optB88-vdW//r²SCAN+rVV10 run on bare (100) face of TiN, reaction Ru(tmm)(CO)3 → Ru(tmm)(CO)2* + CO* (Ru(tmm)(CO)3 = tricarbonyl(trimethylenemethane)ruthenium) at a full inhibitor layer of phenylphosphonic acid (bound by PhPO3H2 → PC6H6O3* + ½ H2; 4.5 per nm²), in-plane cell area 1.78 nm² (remark: not checked against measurements; from a constrained structure, not a true saddle; its electronic state is in doubt) finished: activation barrier relative to the adsorbed state = 4.50 eV
transition-state theory on r²SCAN+rVV10 run on a-HfO₂ slab with 6.7 surface OH per nm², reaction [C5HF6O2]* + HfCl4 → Cl* + [C5HF6O2]HfCl3* at a full inhibitor layer of hexafluoroacetylacetone (enol) (bound by Hhfac + OH* → C5HO2F6* + H2O; 2.5 per nm²), less one molecule per cell,, supercell area 1.19 nm², p_gas = 10 Pa (remark: not checked against measurements; a lower path may exist; from a constrained structure, not a true saddle; in the adsorbed product the ligand only bridges to the surface; one patch of a glass that a learned potential made; the product can fall back, so it assumes a further step that takes 1 s; the reference layer relaxed to a lower form; the top may be a constrained point on the way into the layer; the top of the way in, as none of the reaction's own was located; with estimated vibrations) finished: log10(r_net / s⁻¹) per site at 150 °C, competing reactions neglected = -7.3, log10(r_net / s⁻¹) per site at 250 °C, competing reactions neglected = -6.0, log10(r_net / s⁻¹) per site at 350 °C, competing reactions neglected = -5.5